- clean β-Ga2O3(010) slab, surface Ga atom (bonded to 3 O, and to Mo of the adsorbate; level with the adsorbate-free surface's top heavy atom) beside intact adsorbed Mo(CO)6, at a coverage of 0.73/nm²: r2SCAN ΔSCF on r2SCAN+rVV10 geometries (remark: its lab check passed, but had no case like this; the surface is metastable, as it has a lower form; its calibration, in a metal, may not carry over) Ga 2p3/2 core ionization energy (relative to the vacuum level of the surface with no adsorbate, calibrated using one experimental peak) 1123.89 eV